Simulation summary

Np3AgNa3S8 (space group R-3m, rhombohedral) was studied in r2SCAN meta-GGA, where its m* of holes parallel to the (001) plane equals 0.93 m_e and its c-axis hole mass m_h,c equals 2.2 m_e.